Computed values

r2SCAN+rVV10 run on LaPd2Sb2 (1 0 2) [P4/nmm] finished: surface energy = 1.1 J/m²
r2SCAN+rVV10 run on RuAsTe [P21/c] finished: net moment = 0.0 μB per atom
DFT-r2SCAN run on Fe3Ir5 [Cmmm] finished: density = 17.25 g/cm³, energy above competing phases = 42 meV/atom, cohesive energy = 6.32 eV/atom, states at Fermi level = 0.82 per eV per atom
DFT-r2SCAN run on CdZn3Se4 [P-43m], V_Zn⁰ center finished: change of the net moment by a vacancy = 0.87 μB